DFT results

According to HISS, the (100) surface plane of Au2Cu8Si (space group C2/m) (film 6.3 angstroms in thickness) has a density of states N(E) averaged over approximately EF ± 0.2 eV of 0.288 states/eV per atom.
At the MS-PBEl level, HfZrIr2Sn2 (space group Pmn21) shows a calculated band gap Eg of 0.00 eV.
According to r2SCAN-L, a substitutional Hf impurity at the Ta site (HfTa) (site 3 of 4) in Ta4NbN5 (space group Cm) (1/12 substitution) (remark: doubtful: it includes the strain energy of another functional's geometry) has a substitutional energy of -0.32 eV.
According to PBEsol, WFe5Al4 (space group P4/mmm) has an E_form of -0.30 eV per atom.
According to HSE06, RbSr2TaO5 (space group Immm) has a calculated band gap Eg of 4.98 eV.
According to r2SCAN+D3(BJ), a 2D sheet of InSiTe3 (space group P-31m) (number of layers: 2) has a CBM depth below vacuum of 4.49 eV.
According to HSE06, a neutral Al monovacancy (v_{Al}) in V4AuAlC2 (space group P-6m2) (relative to the pure elements, supercell of 32 atoms) (remark: doubtful: it includes the strain energy of another functional's geometry) has a defect formation enthalpy ΔHf of 3.19 eV.
At the PBEsol level, Cl substituting for S (next to 1 Mo and 2 W) in a sheet of WMoS2Te2 (1 in 12) (remark: doubtful) shows a substitutional energy of 1.09 eV.
At the PBEsol level, a neutral S interstitial in CoAsS (space group Pmn21) (24-atom cell) shows a density of states N(E) averaged over approximately EF ± 0.4 eV of 0.355 states/eV per atom, a spin polarization near EF of -4.02 %, a total magnetization of the cell of 0.616 μB and a largest on-site spin moment of 0.395 μB.
At the r2SCAN level, a slab cut parallel to the (110) plane of Y4PtIn3 (slab thickness of about 10 Å, indexed in the ordered cell, Y atoms nearest the surface replaced with La) shows an electron work function of 2.65 eV.
According to PBEsol, the (10-11) surface plane of Ca5Pb3 (space group P63/mcm) (film 7.8 angstroms in thickness) has a density of states N(E) averaged over approximately EF ± 0.2 eV of 0.715 states/eV per atom.
According to rev-vdW-DF2, HfTaS2Se2 (space group P2/m) has a cell volume per atom of 21.8 Å³ per atom.
At the PBEsol level, the (100) surface of LaCuCoP2 (space group I-4m2) (5.9 Å film) shows a density of states N(E) averaged over approximately EF ± 0.2 eV of 0.700 states/eV per atom, a spin polarization near EF of -1.56 % and a largest on-site spin moment of 0.722 μB.
According to HSE06, LiMgH3 (space group R-3) has an a-axis length of 4.966 Å, a lattice constant c of 13.31 Å, a crystal density of 1.200 g/cm3, a mean nearest-neighbor separation of 1.917 Å and a minimum interatomic distance of 1.909 Å.
According to PBEsol, Zr2Si (dizirconium silicide) (space group I4/mmm) has an E_form of -0.76 eV per atom. In the lab, Zr2Si (I4/mcm) shows a formation enthalpy of -210 kJ/mol (298 K).
According to r2SCAN, Cl substituting for Se (site 2 of 5) in Cd3Zn3Se5Te (space group P3m1) (1 in 15) has a substitutional energy of 1.04 eV.
At the PBEsol level, the (100) surface plane of La2Sb (space group P4/nmm) (film 9.2 angstroms in thickness) shows a calculated band gap Eg of 0.00 eV. Measurements on bulk La2Sb (I4/mmm) find a band gap of 0 eV (a metal, no gap).
According to mBEEF, Zr3Ru2Si4 (space group C2/m) has a density of states N(E) averaged over approximately EF ± 0.2 eV of 0.443 states/eV per atom.
At the PBEsol level, the (110) surface plane of Pt2Ni3Al5 (space group P4/mmm) (film 8.3 angstroms in thickness) shows an electron work function of 4.85 eV.
According to r2SCAN+D3(BJ), a substitutional S impurity at the F site (SF) in Cs3TeO3F3 (space group R3) (1/9 substitution) has a total magnetization of the cell of 1 μB and a largest on-site spin moment of 0.461 μB.
At the r2SCAN level, the (11-20) surface of W2TiSiC4 (space group P3m1) (6.4 Å film) (remark: doubtful: the cells may differ in a second way, such as a distortion that only some of them made, so their differences needn't come from the stated change) shows a surface energy σ of 1.52 J/m^2.
At the vdW-DF-cx level, O substituting for N (site 2 of 4) in SnSi2N4 (space group Cc) (1 in 16) shows a total magnetization of the cell of 0.944 μB and a largest on-site spin moment of 0.316 μB.
At the r2SCAN+rVV10 level, a substitutional Zn impurity at the Sn site (ZnSn) (9-fold site) in Sr3Ga2Sn3 (space group P21/m) (1/12 substitution) shows a calculated electronic gap between occupied and empty levels of 0.000 eV.
According to HSE06, the (001) surface plane of Co2Ge (dicobalt germanide) (space group P4/nmm) (film 11.7 angstroms in thickness) (remark: doubtful: it includes the strain energy of another functional's geometry) has a surface energy σ of 1.20 J/m^2.